Simulation summary

Within DFT-r2SCAN, MgSc$_2$Pd$_4$Sn (space group R-3m, #166) is found to have an average DOS within approximately ±0.4 eV of the Fermi level of 0.431 states/eV per atom.